First-principles data

AM05+U run on CuCdGaO3 (P3m1), at 8 GPa finished: near-Fermi-level density of states (DOS, window half-width ≈ 0.2 eV) = 0.315 states/eV per atom
PBE run on BaCaRu2O6 (Imm2), on the lattice of BaSrRu2O6 finished: near-Fermi-level density of states (DOS, window half-width ≈ 0.2 eV) = 0.392 states/eV per atom, degree of spin polarisation around EF = -62.85 %, maximum local spin moment = 1.076 μB
PW91+SOC run on Ta3Ge2Si4 (C2) finished: near-Fermi-level density of states (DOS, window half-width ≈ 0.2 eV) = 0.377 states/eV per atom
r2SCAN run on half-Heusler ErNiSb (F-43m), -2.25% biaxial strain in the (001) plane (remark: doubtful) finished: near-Fermi-level density of states (DOS, window half-width ≈ 0.2 eV) = 0.278 states/eV per atom, degree of spin polarisation around EF = -81.33 %
PBE run on Ru7Rh3 (P3m1), +1% biaxial strain in the (10-10) plane finished: near-Fermi-level density of states (DOS, window half-width ≈ 0.2 eV) = 0.994 states/eV per atom
PBE run on HfVN2 (P-6m2) finished: near-Fermi-level density of states (DOS, window half-width ≈ 0.2 eV) = 0.471 states/eV per atom, average electron speed at the Fermi level = 3.133 10⁵ m/s
PBE run on CdCu3O4 (Pm) finished: near-Fermi-level density of states (DOS, window half-width ≈ 0.2 eV) = 0.812 states/eV per atom
r2SCAN run on Fe3Ag3Ga2 (Pmmm), +3.38% shear strain between [010] and [001] finished: near-Fermi-level density of states (DOS, window half-width ≈ 0.2 eV) = 0.659 states/eV per atom, degree of spin polarisation around EF = -53.22 %, maximum local spin moment = 2.949 μB